Calculated properties

Calculations on trigonal BaBi2O6 (P-31m) with PBEsol yield a compression modulus of 75 GPa.
Calculations on cubic ScIrCoGa (F-43m) with PBEsol yield a compression modulus of 188 GPa.
With PET-MAD-S 1.6 (machine-learned potential), we obtain for orthorhombic Al4N3P (Pmm2) a compression modulus of 156 GPa.
Calculations on tetragonal Nb4Co4Ga2BiSb (I-4) with PBEsol yield a compression modulus of 174 GPa.
With rVV10, we obtain for monoclinic Zr2SSeTe2 (Pm) a compression modulus of 31 GPa.
Calculations on TiNb2CN2 (P3m1) with PBEsol yield a compression modulus of 293 GPa.
Calculations on Pt2Cd3 (P-3m1) with HSE06 yield a compression modulus of 107 GPa.
Calculations on trigonal ZnSnTeO6 (P312) with MACE-MPA-0 (machine-learned potential) yield a compression modulus of 115 GPa.
With PBEsol, we obtain for orthorhombic Ca4Zn4Si3Ge (Imm2) a compression modulus of 58 GPa.
With PET-OMat-S (machine-learned potential), we obtain for trigonal Ga3Al3Sb4As2 (P3m1) a compression modulus of 51 GPa.
Calculations on trigonal Al3AsSb2 (P3m1) with PBEsol yield a compression modulus of 58 GPa.
With optB88-vdW, we obtain for orthorhombic GaAl2Bi3 (Imm2) a compression modulus of 37 GPa.
Calculations on trigonal KGaO2 (potassium metagallate) (P-3m1) with PET-MAD-S 1.6 (machine-learned potential) yield a compression modulus of 120 GPa.
Calculations on TaZrWSi6 (Fmm2) with PET-MAD-S 1.6 (machine-learned potential) yield a compression modulus of 153 GPa.
With r2SCAN, we obtain for B2 PdAl (Pm-3m) a compression modulus of 173 GPa.
Calculations on tetragonal Ta3WV4Ge4 (I4mm) with MACE-MPA-0 (machine-learned potential) (remark: doubtful: the cell is unstable against strain in DFT) yield a compression modulus of 210 GPa.
Calculations on rock salt scandium monosulphide with PBEsol yield a compression modulus of 111 GPa.
With MACE-MPA-0 (machine-learned potential), we obtain for ZrAgGe2 (P4/nmm) a compression modulus of 125 GPa.
Calculations on tetragonal SrAgIrGe2 (I-4m2) with PET-OMat-S (machine-learned potential) yield a compression modulus of 74 GPa.
With PET-OMat-S (machine-learned potential), we obtain for tetragonal MgAgVO4 (I-4) a compression modulus of 48 GPa.
Calculations on monoclinic Ti4CN3 (P2/m) with MACE-MPA-0 (machine-learned potential) yield a compression modulus of 271 GPa.
Calculations on rhombohedral NiAgCu3 (R3m) with MACE-MPA-0 (machine-learned potential) yield a compression modulus of 127 GPa.
With PBEsol, we obtain for monoclinic RbKBi2F8 (C2/m) a compression modulus of 47 GPa.
With PET-OMAD-S (machine-learned potential), we obtain for ZrMo2AlN4 (P3m1) a compression modulus of 206 GPa.